First-principles data

| Crystal | Case | Theory | Remark | Result |
|---|---|---|---|---|
| water-induced Si–N bond scission in aqueous Si(NH<sub>2</sub>)<sub>3</sub>-N(CH<sub>3</sub>)SiH<sub>3</sub> (a molecular model of SiCN) | +3 explicit H2O, pure H2O, associative | PBE0-D3(BJ)/SMD//B3LYP-D4 | this method missed its lab check; probably overstates the barrier, as another protonated group would leave first; ωB97M-V's Si-N barriers are far below those from measured etch rates | ΔG‡ at 25 °C (maximum rise in G from the reactants or any prior on- or off-path minimum) 92.6 kJ/mol; log10 of the pseudo-first-order Eyring rate constant per bond in s⁻¹ at 25 °C in pure water -3.4 |
| Si(NH<sub>2</sub>)(OH)<sub>2</sub>-NH<sub>2</sub> + H<sub>3</sub>O⁺ acid hydrolysis reaction in water (Si–N cleavage, silicon nitride cluster model) | with 3 extra explicit water molecules and 1 M etchant, via an associative route | ωB97M-V/SMD//B3LYP-D4 | this method missed its lab check; ωB97M-V's Si-N barriers are far below those from measured etch rates | activation free energy at 25 °C (largest rise from the reactants or any earlier minimum) 29.2 kJ/mol; log10 of the reaction rate per bond in 1/s from the Eyring equation at 25 °C with 1 M etchant 7.7 |
| reaction of the F⁻ anion with Si(OH)<sub>3</sub>–NHSi(CH<sub>3</sub>)<sub>3</sub> (model compound for SiCN) that cleaves the Si–N linkage in water | microsolvated by 3 extra waters, 1 mol/L etchant, associative route, not the most favorable path found | ωB97M-V/SMD//B3LYP-D4 | this method missed its lab check; ωB97M-V's Si-N barriers are far below those from measured etch rates | activation free energy at 25 °C (largest rise from the reactants or any earlier minimum) 79.1 kJ/mol |
| Si–H bond cleavage in the silicon cluster model Si(SiH<sub>3</sub>)(OH)<sub>2</sub>-H by OH⁻ in aqueous solution | microsolvated by 3 extra waters, 1 mol/L etchant, associative route, not the most favorable path found | PBE0-D3(BJ)/SMD//B3LYP-D4 | this method missed its lab check | activation free energy at 25 °C (largest rise from the reactants or any earlier minimum) 49.1 kJ/mol |
| water-induced Ge–Si bond scission in aqueous GeH(SiH<sub>3</sub>)(OH)-SiH<sub>3</sub> (a molecular model of SiGe) | pure water, 3 explicit water molecules added, direct adduct-free alternative to the lowest pathway identified | DLPNO-CCSD(T)/CBS//B3LYP-D4 plus ωB97M-V/SMD solvation | this method missed its lab check; rough, as a constrained structure stands in for a saddle; ωB97M-V's barriers for Ge and SiGe are far above those from measured etch rates | activation free energy at 25 °C (largest rise from the reactants or any earlier minimum) 183.9 kJ/mol |
| reaction of the F⁻ anion with GeH(OH)<sub>2</sub>–SiH<sub>3</sub> (model compound for SiGe) that cleaves the Ge–Si linkage in water | 1 M etchant, 3 more waters treated explicitly, direct channel with no intermediate adduct, distinct from the lowest-lying path found | DLPNO-CCSD(T)/CBS//B3LYP-D4 plus ωB97M-V/SMD solvation | this method missed its lab check; ωB97M-V's barriers for Ge and SiGe are far above those from measured etch rates | activation free energy at 25 °C (largest rise from the reactants or any earlier minimum) 142.6 kJ/mol |
| Si-H bond oxidation by H<sub>2</sub>O<sub>2</sub> in water (SiGe cluster model Si(GeH<sub>3</sub>)<sub>3</sub>-H) | microsolvated by 3 additional H2O, c(etchant) = 1 mol/L, oxidation in multiple steps | LC-ωPBE-D3(BJ)/SMD//B3LYP-D4 | this method missed its lab check | activation free energy at 25 °C (largest rise from the reactants or any earlier minimum) 167.3 kJ/mol; log10 of the reaction rate per bond in 1/s from the Eyring equation at 25 °C with 1 M etchant -16.5 |
| breaking of the silicon-silicon bond in Si(OH)F<sub>2</sub>-SiH<sub>3</sub> (a molecular model of silicon) by the OH⁻ ion in water | microsolvated by 3 extra waters, 1 mol/L etchant, associative route, not the most favorable path found | DLPNO-CCSD(T)/CBS//B3LYP-D4 plus ωB97M-V/SMD solvation | this method missed its lab check | activation free energy at 25 °C (largest rise from the reactants or any earlier minimum) 60.1 kJ/mol |
| the aqueous cleavage of the Sb-O bond of Sb(OH)2-OSb(OH)2 (a cluster model of the native oxide of a III-V compound of Sb) by HF | 3 further explicit waters, etchant at 1 mol/L, associative path | ωB97M-V/C-PCM//B3LYP-D4 | this method missed its lab check | ΔG‡ at 25 °C (maximum rise in G from the reactants or any prior on- or off-path minimum) 36.6 kJ/mol; log10 of the reaction rate per bond in 1/s from the Eyring equation at 25 °C with 1 M etchant 6.4 |
| the aqueous cleavage of the Zr-O bond of Zr(OH)3-OSi(OH)3 (a cluster model of a silicate of Zr) by water | 3 further explicit waters, in pure water, hydrolysis | PBE0-D3(BJ)/SMD//B3LYP-D4 | this method missed its lab check; the metal has fewer neighbors than in many solids, so may react far more easily than its film; the metal may hold too few waters; ωB97M-V's barriers on metals are below measured ones; forms with a further bridge, which can be much lower, were left out | activation free energy at 25 °C (largest rise from the reactants or any earlier minimum) 43.7 kJ/mol; log10 of the pseudo-first-order Eyring rate constant per bond in s⁻¹ at 25 °C in pure water 5.1 |
| the aqueous cleavage of the Ti-O bond of Ti(OH)3-OTi(OH)3 (a cluster model of TiO2) by OH⁻ | 3 further explicit waters, etchant at 1 mol/L, hydrolysis | r²SCAN-D4/SMD//B3LYP-D4 | this method missed its lab check; the metal has fewer neighbors than in many solids, so may react far more easily than its film; the metal may hold too few waters; ωB97M-V's barriers on metals are below measured ones; forms with a further bridge, which can be much lower, were left out | activation free energy at 25 °C (largest rise from the reactants or any earlier minimum) 36.6 kJ/mol; log10 of the reaction rate per bond in 1/s from the Eyring equation at 25 °C with 1 M etchant 6.4 |
| the aqueous cleavage of the Si-Ge bond of Si(GeH3)3-GeH3 (a cluster model of SiGe) by water | 3 further explicit waters, in pure water, an alternative to the lowest path found, associative path | r²SCAN-D4/SMD//B3LYP-D4 | this method missed its lab check; ωB97M-V's barriers for Ge and SiGe are far above those from measured etch rates | activation free energy at 25 °C (largest rise from the reactants or any earlier minimum) 129.3 kJ/mol |
| Ge-H oxidation of the Ge model cluster Ge(GeH<sub>3</sub>)(OH)<sub>2</sub>-H by HO<sub>2</sub>⁻(aq) | explicit solvation by 3 further H2O, 1 mol/L etchant, a pathway other than the lowest identified, oxidation proceeding in one step | r²SCAN-D4/SMD//B3LYP-D4 | this method missed its lab check; ωB97M-V's barriers for Ge and SiGe are far above those from measured etch rates | activation free energy at 25 °C (largest rise from the reactants or any earlier minimum) 62.0 kJ/mol |
| aqueous Si–N cleavage of the Si(NHSiH<sub>3</sub>)<sub>3</sub>-NH<sub>2</sub> cluster model of SiN_x with water as the reactant and H<sub>3</sub>PO<sub>4</sub> as the promoter | microsolvated by 3 extra waters, 1 mol/L etchant, associative route, not the most favorable path found | ωB97M-V/C-PCM//B3LYP-D4 | this method missed its lab check; ωB97M-V's Si-N barriers are far below those from measured etch rates | activation free energy at 25 °C (largest rise from the reactants or any earlier minimum) 57.5 kJ/mol |
| aqueous Si-Si hydrolysis in SiGe modeled as the SiH<sub>2</sub>(OH)-Si(SiH<sub>3</sub>)<sub>2</sub>GeH<sub>3</sub> cluster | model with 3 extra explicit waters, reacting directly in pure water without forming an adduct | r²SCAN-D4/SMD//B3LYP-D4 | this method missed its lab check | activation free energy at 25 °C (largest rise from the reactants or any earlier minimum) 67.8 kJ/mol; log10 of the pseudo-first-order Eyring rate constant per bond in s⁻¹ at 25 °C in pure water 0.9 |
| Si–O bond scission in Si(CH<sub>3</sub>)<sub>2</sub>(OH)–OSi(OH)<sub>3</sub> (low-k SiCOH cluster model) by HF together with H<sub>3</sub>O⁺ in water | 3 extra explicit H2O, [preassociated etchant] = 1 M, associative alternative to the lowest-energy path found | r²SCAN-D4/SMD//B3LYP-D4 | this method missed its lab check | activation free energy at 25 °C (largest rise from the reactants or any earlier minimum) 81.2 kJ/mol |
| the aqueous oxidation of the Ge-Ge bond of GeH(GeH3)(OH)-GeH3 (a cluster model of germanium) by HO2⁻ | 3 further explicit waters, etchant at 1 mol/L, one-step oxidation | ωB97M-V/C-PCM//B3LYP-D4 | this method missed its lab check; ωB97M-V's barriers for Ge and SiGe are far above those from measured etch rates | activation free energy at 25 °C (largest rise from the reactants or any earlier minimum) 67.4 kJ/mol; log10 of the reaction rate per bond in 1/s from the Eyring equation at 25 °C with 1 M etchant 1.0 |
| Si–O cleavage reaction Si(CH<sub>3</sub>)<sub>3</sub>–OSiH<sub>3</sub> + HF + HCl in water (cluster model of low-k OSG) | 3 additional explicit water molecules, 1 M preassociated etchant, direct pathway without adduct formation | LC-ωPBE-D3(BJ)/SMD//B3LYP-D4 | this method missed its lab check | activation free energy at 25 °C (largest rise from the reactants or any earlier minimum) 84.3 kJ/mol; per-bond log10 TST rate (rate in s⁻¹) for 1 M preassociated etchant at T = 25 °C -2.0 |
| the aqueous cleavage of the Ge-Ge bond of Ge(GeH3)(OH)2-GeH3 (a cluster model of germanium) by water (helped by HF) | 3 further explicit waters, etchant at 1 mol/L, an alternative to the lowest path found, direct path with no adduct | r²SCAN-D4/SMD//B3LYP-D4 | this method missed its lab check; ωB97M-V's barriers for Ge and SiGe are far above those from measured etch rates | activation free energy at 25 °C (largest rise from the reactants or any earlier minimum) 136.1 kJ/mol |
| the aqueous oxidation of the Si-H bond of Si(OSiH3)3-H (a cluster model of silicon's native oxide) by HOCl | 3 further explicit waters, etchant at 1 mol/L, multistep oxidation | LC-ωPBE-D3(BJ)/SMD//B3LYP-D4 | this method missed its lab check | activation free energy at 25 °C (largest rise from the reactants or any earlier minimum) 139.7 kJ/mol; log10 of the reaction rate per bond in 1/s from the Eyring equation at 25 °C with 1 M etchant -11.7 |
| the aqueous cleavage of the Si-O bond of Si(OSiH3)2F-OSiH3 (a cluster model of SiO2) by H2F3⁻ | 3 further explicit waters, etchant at 1 mol/L, an alternative to the lowest path found, associative path | LC-ωPBE-D3(BJ)/SMD//B3LYP-D4 | this method missed its lab check | activation free energy at 25 °C (largest rise from the reactants or any earlier minimum) 59.2 kJ/mol |
| oxidation of the Ge-H bond in the SiGe cluster model Ge(GeH<sub>3</sub>)<sub>2</sub>(SiH<sub>3</sub>)-H by aqueous peracetic acid | oxidation by a one-step mechanism, 1 mol dm⁻³ etchant, 3 explicit water molecules added | ωB97M-V/SMD//B3LYP-D4 | this method missed its lab check; B3LYP-D4 and ωB97M-V disagree, so the saddle may be misplaced; probably too high, as this functional overestimates saddles with a long O-O bond; ωB97M-V's barriers for Ge and SiGe are far above those from measured etch rates | activation free energy at 25 °C (largest rise from the reactants or any earlier minimum) 121.0 kJ/mol; log10 of the reaction rate per bond in 1/s from the Eyring equation at 25 °C with 1 M etchant -8.4; log_10 of the per-bond second-order Eyring rate constant (M⁻¹ s⁻¹) at 25 °C in the dilute limit -8.4 |
| the aqueous cleavage of the Ge-Ge bond of GeH(GeH3)(SiH3)-GeH3 (a cluster model of SiGe) by HF | 3 further explicit waters, etchant at 1 mol/L, direct path with no adduct | PBE0-D3(BJ)/SMD//B3LYP-D4 | this method missed its lab check; ωB97M-V's barriers for Ge and SiGe are far above those from measured etch rates | activation free energy at 25 °C (largest rise from the reactants or any earlier minimum) 170.7 kJ/mol; log10 of the reaction rate per bond in 1/s from the Eyring equation at 25 °C with 1 M etchant -17.1 |
| the aqueous cleavage of the Si-H bond of Si(OSiH3)3-H (a cluster model of silicon's native oxide) by NH3 | 3 further explicit waters, etchant at 1 mol/L, associative path | LC-ωPBE-D3(BJ)/SMD//B3LYP-D4 | this method missed its lab check | activation free energy at 25 °C (largest rise from the reactants or any earlier minimum) 128.8 kJ/mol; log10 of the reaction rate per bond in 1/s from the Eyring equation at 25 °C with 1 M etchant -9.8 |
| aqueous cleavage of the Si-As bond of SiH2(OH)-AsH2 (a cluster model of arsenic-doped silicon) by HF | with 3 extra explicit water molecules and 1 M etchant, via an associative route | ωB97M-V/SMD//B3LYP-D4 | this method missed its lab check | activation free energy at 25 °C (largest rise from the reactants or any earlier minimum) 57.0 kJ/mol; log10 of the reaction rate per bond in 1/s from the Eyring equation at 25 °C with 1 M etchant 2.8; log_10 of the per-bond second-order Eyring rate constant (M⁻¹ s⁻¹) at 25 °C in the dilute limit 2.8 |
| the aqueous cleavage of the Si-N bond of Si(NHSiH3)2(OH)-NHSiH3 (a cluster model of silicon nitride) by HF with H3O⁺ | 3 further explicit waters, etchant at 1 mol/L, its parts already together, associative path | ωB97M-V/C-PCM//B3LYP-D4 | this method missed its lab check; ωB97M-V's Si-N barriers are far below those from measured etch rates | activation free energy at 25 °C (largest rise from the reactants or any earlier minimum) 26.5 kJ/mol; per-bond log10 TST rate (rate in s⁻¹) for 1 M preassociated etchant at T = 25 °C 8.2 |
| Si–O bond-breaking reaction in the etching of SiO<sub>2</sub> by aqueous HF<sub>2</sub>⁻ with NH<sub>4</sub>⁺, modeled by the Si(OH)F<sub>2</sub>-OSi(OH)<sub>3</sub> cluster | 3 further explicit waters, etchant at 1 mol/L, its parts already together, a second alternative to the lowest path found, associative path | LC-ωPBE-D3(BJ)/SMD//B3LYP-D4 | this method missed its lab check | activation free energy at 25 °C (largest rise from the reactants or any earlier minimum) 41.4 kJ/mol |
| cleavage of the Si–Br bond in Si(SiH<sub>3</sub>)<sub>3</sub>–Br (a cluster model of halogen-etched silicon) by HF in aqueous solution | no further explicit waters, etchant at 1 mol/L, direct path with no adduct | DLPNO-CCSD(T)/CBS//B3LYP-D4 plus ωB97M-V/SMD solvation | this method missed its lab check | activation free energy at 25 °C (largest rise from the reactants or any earlier minimum) 164.4 kJ/mol; log10 of the reaction rate per bond in 1/s from the Eyring equation at 25 °C with 1 M etchant -16.0 |
| aqueous-phase peracetic acid oxidation of the Si-Sn bond in a Si(OH)<sub>3</sub>-SnH<sub>3</sub> cluster representing SiGeSn | microsolvated by 3 additional H2O, c(etchant) = 1 mol/L, oxidation in multiple steps | r²SCAN-D4/SMD//B3LYP-D4 | this method missed its lab check | activation free energy at 25 °C (largest rise from the reactants or any earlier minimum) 64.2 kJ/mol; log10 of the reaction rate per bond in 1/s from the Eyring equation at 25 °C with 1 M etchant 1.6 |
| the aqueous cleavage of the Si-N bond of Si(NH2)F2-NH2 (a cluster model of silicon nitride) by acid hydrolysis with H3O⁺ | 3 further explicit waters, etchant at 1 mol/L, an alternative to the lowest path found, associative path | ωB97M-V/C-PCM//B3LYP-D4 | this method missed its lab check; rough, as a constrained structure stands in for a saddle; ωB97M-V's Si-N barriers are far below those from measured etch rates | activation free energy at 25 °C (largest rise from the reactants or any earlier minimum) 65.4 kJ/mol |
| the aqueous cleavage of the Ge-H bond of GeH(GeH3)2-H (a cluster model of germanium) by water (helped by NH3) | 3 further explicit waters, etchant at 1 mol/L, direct path with no adduct | r²SCAN-D4/SMD//B3LYP-D4 | this method missed its lab check; ωB97M-V's barriers for Ge and SiGe are far above those from measured etch rates | activation free energy at 25 °C (largest rise from the reactants or any earlier minimum) 128.1 kJ/mol; log10 of the reaction rate per bond in 1/s from the Eyring equation at 25 °C with 1 M etchant -9.6 |
| aqueous cleavage of the Si-N bond of Si(NH2)2F-NHSiH3 (a cluster model of silicon nitride) by acetic acid | with 3 extra explicit water molecules and 1 M etchant, via an associative route | r²SCAN-D4/SMD//B3LYP-D4 | this method missed its lab check; probably overstates the barrier, as another protonated group would leave first; ωB97M-V's Si-N barriers are far below those from measured etch rates | activation free energy at 25 °C (largest rise from the reactants or any earlier minimum) 47.5 kJ/mol; log10 of the reaction rate per bond in 1/s from the Eyring equation at 25 °C with 1 M etchant 4.5 |